Simulation summary

a-SiO2 (4.1 OH/nm²), (cyclopentadienyl)trimethoxohafnium adsorbed on a full inhibitor layer of (dimethylamino)trimethylsilane (bound by SiMe3(NMe2) + H* → SiC3H9* + C2H7N; 2.8 per nm²), less one molecule per cell,, lateral cell area: 1.45 nm² / transition-state theory on optB88-vdW//r2SCAN+rVV10 (remark: not checked against measurements; one patch of a glass that a learned potential made; the slab has a lower form; with estimated vibrations) / Arrhenius E_a for molecular desorption at 250 °C 0.87 eV / log10[k_des,mol (s⁻¹)] at 150 °C 8.0 / log10[k_des,mol (s⁻¹)] at 250 °C 10.0 / log10[k_des,mol (s⁻¹)] at 350 °C 11.3